crystal, symmetry, system, method, remark, formation enthalpy [eV]
InGa₅Al₂P₈, "Pm, no. 6", "neutral Al antisite on the Ga site (site 1 of 5), 32-atom cell, from the pure elements", DFT (LDA), doubtful: it includes the strain energy of another functional's geometry, -0.5